Computed values

r2SCAN+D3(BJ)-ATM gives substitutional C on the P site in orthorhombic AgCu₂PS₄ in Pmn2₁ (C doping level: 12.5%) a computed largest spacing between adjacent energy levels near the Fermi level of 1.624 eV and a computed electronic gap between occupied and empty levels of 0.000 eV.